Calculated properties

At the DFT (r2SCAN) level, FeP (Cmcm) shows a wavenumber of the lowest-lying optical phonon at the Brillouin zone centre (negative if imaginary) of 126.5 cm-1.
At the DFT-PBEsol level, V3Cr4W5 (Imm2) shows a near-Fermi-level density of states (DOS, window half-width ≈ 0.4 eV) of 0.568 states/eV per atom, a G_H of 118.5 GPa, an E_Hill of 310.7 GPa, a maximum zone-centre phonon frequency ω_max of the modelled cell of 309.8 cm-1, a formation energy referenced to the Fm-3m phases of VW3 and VCr3 of 48.47 meV/atom and a ν_VRH of 0.311.
At the PET-MAD-S 1.6 (machine-learned potential) level, Sc6AsPS4 (#12) shows a compression modulus of 91 GPa.
According to DFT-PBEsol, ordered Ga0.25Al0.75As0.25Sb0.75 (#38) has a G_H of 29.66 GPa, an E_Hill of 75.55 GPa, a ν_VRH of 0.274, an empirically estimated Vickers hardness of 4.479 GPa, an aggregate compressional wave velocity V_P of 4.619 km s⁻¹ and a S-wave velocity of the polycrystalline material of 2.579 km s⁻¹.
According to mBEEF, MoPt4 (#87) ((001) biaxial strain, ε = -0.5%) has a near-Fermi-level density of states (DOS, window half-width ≈ 0.2 eV) of 0.874 states/eV per atom, a strain energy of 1.053 meV/atom and a mean in-plane normal stress in the tension-positive convention of -2.142 GPa.
According to hybrid DFT (HSE06), VSi2 (P6222) (on the lattice of HfSi2) has a computed bandgap of 0.00 eV.
At the rVV10+SOC level, VSe2 (vanadium diselenide) (#186) (using the VS2 cell parameters) shows a near-Fermi-level density of states (DOS, window half-width ≈ 0.2 eV) of 0.778 states/eV per atom.
At the hybrid DFT (HSE06) level, Si7C (#115) shows an average volume per atom of 17.2 A^3/atom.
When MnTe2 (Pa-3) is measured, the density is 6.15 g/cm³ (from lattice constant). At the rVV10 level, MnTe2 (manganese ditelluride) (#164) shows a mass per unit volume of 6.408 g/cm3, a mean distance to the closest neighbouring atom of 2.726 Å, a unit cell dimension a of 3.923 Å, a unit-cell edge length c of 6.029 Å and a mean distance d_avg of the 6 nearest atoms from the Mn site of 2.726 Å.
According to DFT-PBEsol, ZrRuNiSi2 (I-4m2) (remark: without LO-TO splitting) has a highest Γ-point phonon frequency of 522 cm-1.
According to RS-DDH+SOC, LaAgMo2O8 (I-4) (at 5 GPa) has a computed minimum direct energy gap of 4.113 eV.
According to HSE06+D3(BJ), ZrGeS3Se (Cmc21) has an average volume per atom of 21.1 A^3/atom.
At the DFT (r2SCAN) level, BeMn3Te4 (P3m1) (remark: not the ground state) shows a mass per unit volume of 4.751 g/cm3, a mean distance to the closest neighbouring atom of 2.645 Å, a unit cell dimension a of 4.348 Å, a unit-cell edge length c of 14.60 Å and a mean distance d_avg of the 4 nearest atoms from the Mn site of 2.730 Å.
At the GFN1-xTB (tight binding) level, Ge (germanium) (under 3 GPa pressure) shows a near-Fermi-level density of states (DOS, window half-width ≈ 0.2 eV) of 0.032 states/eV per atom.
According to DFT (r2SCAN), Mg4NbBiN6 (#8) (remark: doubtful) has a reciprocal of the direction-averaged inverse hole effective mass of 2.327 m_e.
According to PET-OMat-S (machine-learned potential), Pd5Si (#155) has a formation energy from the elements of -0.26 eV per atom.